Calculations on H<sub>2</sub>* dissociation to 2 H* on CH<sub>2</sub>CHCH<sub>2</sub>/Mo(110) at a coverage of 2.7 CH<sub>2</sub>CHCH<sub>2</sub>/nm² (slab cell with a surface area of 1.12 nm²) with rev-vdW-DF2 yield a H-H distance in the transition state (breaking bond) of 0.99 Å, a magnitude of the transition state's imaginary frequency (rigid slab) of 368 cm-1, a net Bader charge on the adsorbate in the transition state of -0.31 e and a zero-point correction to the forward barrier of -0.06 eV.
With rev-vdW-DF2, we obtain for H<sub>2</sub>* dissociation to 2 H* on Rh(111) pre-covered with 13.9 H atoms/nm² (slab cell with a surface area of 1.01 nm²) (remark: the saddle is mainly another motion than the bond's breaking) a H-H distance in the transition state (breaking bond) of 0.99 Å, a magnitude of the transition state's imaginary frequency (rigid slab) of 110 cm-1, a net Bader charge on the adsorbate in the transition state of 0.03 e and a zero-point correction to the forward barrier of -0.02 eV.